Simulation summary

Q: What does DFT-LDA give for KCsPO3F (space group Pnma, orthorhombic) (remark: doubtful: it includes the strain energy of another functional's geometry)?
A: The energy of mixing from K2PO3F and Cs2PO3F in the Pnma structure is 4.754 meV/atom.